Compound; Symmetry; System; Theory; Result
TaSiC2; P6_3mc, No. 186; uniaxial [1-100] strain of -1.5%; DFT-PBEsol; "density of states within about 0.2 eV of the Fermi level 0.365 states/eV per atom; energy relative to the unstrained cell 2.914 meV/atom; uniaxial stress, positive in tension -5.032 GPa"
WMoGe2Si2; P4mm; -; DFT-PBE; "density of states within about 0.2 eV of the Fermi level 0.165 states/eV per atom; Drude plasma energy (mean over directions) 2.459 eV; Drude plasma energy (in the basal plane) 2.271 eV; Drude plasma energy (along c) 2.796 eV; resistivity times mean free path, ρλ (mean over directions) 47.43 10⁻¹⁶ Ω m²; resistivity times mean free path, ρλ (in the basal plane) 55.09 10⁻¹⁶ Ω m²"